Calculated properties

r2SCAN+rVV10 predicts that As1 Bi1 Se2 Te1 in R3m, no. 160 has a mean on-site interatomic force constant (IFC) for Bi of 91 N/m, a mean on-site interatomic force constant (IFC) for As of 69 N/m, a mean on-site interatomic force constant (IFC) for Te of 82 N/m and a mean on-site interatomic force constant (IFC) for Se of 73 N/m.